Calculated properties

Q: What does DD-PBE0 on HSE06 geometries give for P on Ga's site in zinc-blende GaAs (F-43m) (charge +1, spin 1/2, about C3v symmetry, nucleus: As with 1 P at 2.42 Å and 3 Ga at 2.50 Å, 3.96 Å from the atom with the most spin) (remark: rough, as it's sensitive to the k-mesh; the isotropic part lacks core polarization)?
A: The isotropic hyperfine coupling to arsenic-75 is 45.9 MHz and the ⁷⁵As anisotropic hyperfine constant b (A∥ = a + 2b) is 25.7 MHz.